{"compound": "ZnSnSb2(100)/CsF(100)", "method": "r2SCAN+rVV10 with HSE06 band edges", "VBM of ZnSnSb2 relative to CsF [eV]": 2.49, "CBM of ZnSnSb2 relative to CsF [eV]": -4.50}
{"compound": "GeF2(101)/LiNbO2(0001) junction", "method": "r2SCAN+rVV10", "ideal work of separation (W_sep) [J/m²]": 1.09, "d_min (film–substrate) [angstrom]": 1.85, "interfacial dipole energy [eV]": 1.87}